Computed values

* Ta4WN4Cl4 (space group P3m1), under 4 GPa pressure: rev-vdW-DF2 a 3.096 Å, lattice parameter c 25.03 Å, crystal density 8.838 g/cm³, average nearest-neighbour interatomic distance 2.203 Å, d_min(Ta–first shell) 1.962 Å, longest Ta–X distance (X = first-shell neighbor) 2.029 Å
* NaCaMnF6 (space group C2/c): PBE+U volume per atom 14 Å³/atom
* Co3NiGe2Si2 (space group Pm): PET-OMat-S (machine-learned potential) (remark: without LO-TO splitting) top zone-centre optical mode 393 cm^-1
* ScNiBi (space group F-43m), using the ScNiSb cell parameters: GGA-PBEsol G_H 70.73 GPa, VRH-averaged elastic modulus E 180.5 GPa, C11 240.4 GPa, C12 80.92 GPa, C44 65.28 GPa
* Li4In3GaSe8 (space group R3m), biaxially strained by +0.5% in the (0001) plane: GGA-PBE (remark: doubtful: the gap is so narrow that the bands may be crossed or inverted) computed energy gap 0.1 eV
* ordered In0.75Ga0.25P (space group P-4m2), (001) in-plane biaxial strain of +1.6%, no out-of-plane cell relaxation: GFN1-xTB (tight binding) (remark: without LO-TO splitting) top zone-centre optical mode 342 cm^-1
* ordered Sb2Se1.5Te1.5, 2D form, both in-plane lattice constants changed by +4.5%: GGA-PBEsol (remark: doubtful: the gap is so narrow that the bands may be inverted) m_e* 0.09 m0
* Bi2TiAlO6 (space group R3): GGA-PBEsol formation enthalpy -2.2 eV atom⁻¹
* Pa3Sb4 (space group I-43d), +0.5% uniaxial strain parallel to [110]: GGA-PBEsol density of states within about 0.4 eV of the Fermi energy 2.156 states/eV per atom, strain energy per atom 0.266 meV atom⁻¹, applied uniaxial stress (σ > 0 for tension) 0.587 GPa
* In2AlP2As (space group P3m1): HSE computed energy gap 1.4 eV
* TiNbRu2 (space group Fm-3m), under 5 GPa pressure: GGA-PBEsol (remark: without LO-TO splitting) top zone-centre optical mode 224 cm^-1
* NbAl (space group P-6m2): rSCAN computed energy gap 0.0 eV
* Mg5Co9P7 (space group P-6): GGA-PBEsol a 9.090 Å, lattice parameter c 3.571 Å, crystal density 5.645 g/cm³, average nearest-neighbour interatomic distance 2.275 Å, d_min(Mg–first shell) 2.468 Å, longest Mg–X distance (X = first-shell neighbor) 3.145 Å
* wurtzite ZnS: GGA-PBE minimum optical phonon frequency ω_min at the Γ point (imaginary modes negative) 67.01 cm^-1, average electronic part of the relative permittivity 5.845, direction-averaged n(0) 2.418, birefringence Δn (n_e − n_o) 0.024; vs measured: ZnS (phase not stated): electronic permittivity 5.2, refractive index 2.37 (bulk value); ZnS (wurtzite, P63mc): size of the birefringence 0.02
* LuAlHfO5 (space group Amm2): MACE-MPA-0 (machine-learned potential) (remark: without LO-TO splitting) top zone-centre optical mode 774 cm^-1
* ordered Si0.5Ge2.5N4 (space group Pm), biaxially strained by +3% in the (001) plane: PET-OMAD-S (machine-learned potential) volume per atom 12 Å³/atom
* orthorhombic SiS2, under 2 GPa pressure: PBE+D3(BJ) directionally averaged hole effective mass (harmonic mean) 1.181 m0
* Li2TiF6 (space group P42/mnm), biaxially strained by -1.5% in the (001) plane: GGA-PBEsol (remark: without LO-TO splitting) top zone-centre optical mode 699 cm^-1
* Pt5InPb (space group P4/mmm): GGA-PBE volume per atom 19 Å³/atom
* HfMoCN (space group P-6), under 12 GPa pressure: r²SCAN volume change -4.080 %
* WRuIr2O8 (space group Pmmm): SevenNet-l3i5 (machine-learned potential) minimum optical phonon frequency ω_min at the Γ point (imaginary modes negative) 72.11 cm^-1
* ordered Zr0.5Ti0.5N (space group R-3m), using the ZrMoN2 cell parameters: GGA-PBEsol density of states within about 0.2 eV of the Fermi energy 0.396 states/eV per atom, average Fermi velocity 6.576 10⁵ m/s
* perovskite KCoF3 (space group Pm-3m): GGA-PBEsol density of states within about 0.2 eV of the Fermi energy 0.900 states/eV per atom, spin polarisation in the vicinity of the Fermi level -99.91 %, highest spin magnetic moment among all atomic sites 2.631 μB; vs measured: ordered moment 3.3 μB (perovskite, for Co)
* Cd6S3SeTe2 (space group P3m1): PBE+D3(BJ) (remark: doubtful: it includes the strain energy of another functional's geometry) formation enthalpy -0.5 eV atom⁻¹
* half-Heusler YPtBi: r²SCAN volume per atom 25 Å³/atom
* Ni6ZnO8 (space group P-1): PBE+U volume per atom 13 Å³/atom
* diamond cubic Si (space group Fd-3m): GW (G0W0 from LDA) computed smallest direct gap 3.186 eV; vs measured: smallest direct gap 3.48 eV
* Ba2YCu5S6 (space group C2/m): GGA-PBE m_e* 0.57 m0
* FeCo2Ni (space group P4/mmm): GGA-PBEsol net magnetization 1.6 μB/atom
* Sr2ZrRuO6 (space group I4/m), biaxially strained by +2.4% in the (001) plane: r²SCAN density of states within about 0.2 eV of the Fermi energy 0.262 states/eV per atom, spin polarisation in the vicinity of the Fermi level -100 %, highest spin magnetic moment among all atomic sites 1.468 μB, strain energy per atom 14.01 meV atom⁻¹, half-trace of the in-plane stress tensor (compression negative) 6.955 GPa
* wurtzite SiGe (space group P63mc): r²SCAN volume per atom 21 Å³/atom
* ordered Ge0.1Si0.9 (space group I-4), (001) in-plane biaxial strain of -2.4%, no out-of-plane cell relaxation: GFN1-xTB (tight binding) strain energy per atom 16.15 meV atom⁻¹, half-trace of the in-plane stress tensor (compression negative) -5.192 GPa